Formula, System, Functional, Remark, Thermochemical threshold energy at 0 K [eV]
dipolar dissociation (DD) channel e⁻ + BrCN → [CBr]⁻ + N⁺ + e⁻ (gas phase), parent molecule: cyanogen bromide, PBE0-D3(BJ)//ωB97X-D3(BJ), not checked against measurements, 21.16
CO⁺ + Rh + 2e⁻ fragmentation channel of gas-phase Rh(CO) under electron ionization, -, PBE0-D3(BJ)//ωB97X-D3(BJ), not checked against measurements; a ground state's spin is unsure; an atom's spin-orbit lowering may be too small, 16.17
O₂CH⁻ + Ga(O₂CH) fragmentation channel in DEA to gaseous Ga(O₂CH)₂, -, PBE0-D3(BJ)//ωB97X-D3(BJ), not checked against measurements, -1.07
the gas-phase dissociative ionization e⁻ + IrMe(CO)2 → Ir(CO)2⁺ + CH3 + 2 e⁻, -, ωB97M-V//ωB97X-D3(BJ), not checked against measurements; a ground state's spin is unsure, 10.73
gas-phase ion-pair formation e⁻ + InMe(SMe) → InMe⁺ + SMe⁻ + e⁻, -, PBE0-D3(BJ)//ωB97X-D3(BJ), not checked against measurements, 7.22
gas-phase dissociative ionization e⁻ + InMe2(PH3) → InMe(PH3) + CH3⁺ + 2 e⁻, -, r²SCAN-D4//ωB97X-D3(BJ), not checked against measurements, 11.33
gas-phase EI fragmentation pathway FeCl(CO)₂ + e⁻ → [FeCl(CO)]⁺ + CO + 2e⁻, -, CCSD(T)//ωB97X-D3(BJ), not checked against measurements; a ground state's spin is unsure, 8.82
gas-phase DEA reaction GaH₂I + e⁻ → GaHI + H⁻, -, CCSD(T)//ωB97X-D3(BJ), not checked against measurements, 2.56
gas-phase dissociative electron attachment e⁻ + NEtMe2 → NEtMe⁻ + CH3, parent molecule: ethyldimethylamine, ωB97M-V//ωB97X-D3(BJ), not checked against measurements, 2.67
gas-phase electron-impact dissociative ionization RuF(CO)₄ + e⁻ → CO⁺ + RuF(CO)₃ + 2e⁻, -, r²SCAN-D4//ωB97X-D3(BJ), not checked against measurements, 15.06
the gas-phase dissociative ionization e⁻ + HfF2Cl2 → HfFCl2⁺ + F + 2 e⁻, -, CCSD(T)//ωB97X-D3(BJ), not checked against measurements, 14.78
gas-phase dissociative ionization e⁻ + Si(iBu)F2 → SiF2⁺ + iBu + 2 e⁻, -, r²SCAN-D4//ωB97X-D3(BJ), not checked against measurements, 12.23
dissociative electron attachment to gas-phase CuF yielding F⁻ and Cu, -, CCSD(T)//ωB97X-D3(BJ), not checked against measurements, 0.91
gas-phase ion-pair formation e⁻ + PMe2(SMe) → PMe2⁺ + SMe⁻ + e⁻, -, CCSD(T)//ωB97X-D3(BJ), not checked against measurements, 8.99
dissociative electron attachment to gas-phase SnCl₂Br₂ yielding SnCl₂Br⁻ + Br, -, B2GP-PLYP-D3(BJ)//ωB97X-D3(BJ), not checked against measurements, -1.12
gas-phase ion-pair formation e⁻ + SiH2(nBu) → SiH(nBu)⁺ + H⁻ + e⁻, -, ωB97M-V//ωB97X-D3(BJ), not checked against measurements, 9.52
the gas-phase ion-pair formation e⁻ + VO(OH)2 → VO(OH)⁺ + OH⁻ + e⁻, -, B2GP-PLYP-D3(BJ)//ωB97X-D3(BJ), not checked against measurements, 10.95
gas-phase electron-impact dissociative ionization e + GeH₃Cl → GeH₂Cl⁺ + H + 2e, -, B2GP-PLYP-D3(BJ)//ωB97X-D3(BJ), not checked against measurements, 11.39
gas-phase dissociative ionization e⁻ + SnMe3(NC4H8) → SnMe2(NC4H8) + CH3⁺ + 2 e⁻, ligand: pyrrolidino, PBE0-D3(BJ)//ωB97X-D3(BJ), not checked against measurements, 12.71
"Br⁻ formation from gaseous TaClBr₃ by electron-induced ion-pair dissociation, leaving TaClBr₂⁺", -, PBE0-D3(BJ)//ωB97X-D3(BJ), not checked against measurements, 7.88
gas-phase dissociative attachment (e + W(CO)₄(PH₃) → PH₃ + W(CO)₄⁻), -, r²SCAN-D4//ωB97X-D3(BJ), not checked against measurements, -0.53
the gas-phase dissociative ionization e⁻ + Ta(SH)3 → Ta(SH)2 + SH⁺ + 2 e⁻, -, CCSD(T)//ωB97X-D3(BJ), not checked against measurements; a ground state's spin is unsure; the neutral has a lower form, 14.22
gas-phase dissociative ionization e⁻ + ScCl3(NHMe2) → ScCl3⁺ + HNMe2 + 2 e⁻, -, ωB97M-V//ωB97X-D3(BJ), not checked against measurements, 12.73
"F⁻ formation from gaseous CF₂ClI by electron-induced ion-pair dissociation, leaving CFClI⁺", -, r²SCAN-D4//ωB97X-D3(BJ), not checked against measurements, 9.30